Calculated properties

1. amorphous Al2O3 with 7.2 OH per nm², tetrakis(dimethylamido)hafnium adsorbed on a full inhibitor layer of bis(dimethylamino)dimethylsilane (bound by SiMe2(NMe2)2 + H* → SiC4H12N* + C2H7N; 1.8 per nm²), 1.11 nm² cell: transition-state theory on ωB97M-V//r²SCAN+rVV10 (remark: not checked against measurements; one patch of a glass that a learned potential made; the slab has a lower form; with estimated vibrations) log10 k_des (k_des in s⁻¹) for desorption of the intact molecule at 150 °C 11.9